crystal & system & method & remark & result \\
\hline
amorphous phase of In-Ga-Zn-O with 10:1:1 cation stoichiometry & In atom (with a share of the trapped electrons; neighbours O at 2.12, 2.18, 2.31 and 2.33 Å; nearest metal In at 3.03 Å; 3.92 Å from the defect) at interstitial H (charge -1; as a hydroxyl; nearest metals In at 2.6 Å, In at 2.6 Å, In at 2.8 Å, In at 2.9 Å and In at 3.0 Å) & LAK on r2SCAN geometries & such values missed their lab check, which had only other elements; a learned potential made the glass; it may ionize in a larger cell; metals trap two of the electrons, and in HSE06 such forms are almost never as stable as charge +1; includes a lasting rearrangement of the glass & quadrupole coupling C_Q of ¹¹⁵In 197 MHz; field-gradient asymmetry η 0.42 \\
(10$\bar{1}$4) CoCl$_{2}$ surface & reaction Co* + NMe3(g) → Co(NMe3)* at a top Co atom (originally bonded to 5 Cl), surface unit cell of 1.49 nm² & RPBE//r2SCAN+rVV10 & not checked against measurements & reaction energy of the ligand's uptake -0.20 eV \\